Calculated properties

PBEsol predicts that HfTiGe2O8 in Cmmm has a V/N of 10 Å³/atom.

PBEsol predicts that Al3As6Ga2Tl in P3m1, #156 has a V/N of 24 Å³/atom.

LDA gives I2O2Pb2Zn in C2/m, #12 a V/N of 23 Å³/atom.

r2SCAN gives AsIn7P3Sb3 in R3m, #160 a V/N of 30 Å³/atom.